At the HSE06 level, a slab model of the (100) surface of Ni3 Pt4 W2 (about 8 Å thick (on the ordered crystal's own axes), with Cu for the outermost Ni) shows a density of states N(E) averaged over approximately EF ± 0.2 eV of 0.342 states/eV per atom.
According to LDA, the As1 Bi1 La1 Ni2(100) surface [P4/nmm] (6.6 Å film) (remark: doubtful) has a density of states N(E) averaged over approximately EF ± 0.2 eV of 0.662 states/eV per atom.
According to HISS, the C3 Nb2 Ta2(11-20) surface [R-3m] (7.8 Å film) has a density of states N(E) averaged over approximately EF ± 0.2 eV of 0.330 states/eV per atom.
According to HSE06, the Ga4 Mo1 Rh5(101) surface [P4/mmm] (11.3 Å film) has a density of states N(E) averaged over approximately EF ± 0.2 eV of 0.336 states/eV per atom.
According to HSE03, the Ga2 Nb1 V2(001) surface [C2/m] (14.5 Å film) (remark: doubtful: the cells may be in different spin or electronic states, so their differences needn't come from the stated change) has a density of states N(E) averaged over approximately EF ± 0.2 eV of 0.564 states/eV per atom.
According to HSE03, a slab model of the (110) surface of Cu2 Hf3 Rh1 (about 9 Å thick ({110} on the underlying cubic axes), with Au for the outermost Cu) has a density of states N(E) averaged over approximately EF ± 0.2 eV of 0.688 states/eV per atom.
At the r2SCAN level, the Au4 Ca1 Cd2(100) surface [I4/mmm] (7.1 Å film) (remark: doubtful) shows a density of states N(E) averaged over approximately EF ± 0.2 eV of 0.345 states/eV per atom.
At the LDA level, W3Mo3Al2 [R32] shows a density of states N(E) averaged over approximately EF ± 0.2 eV of 0.451 states/eV per atom.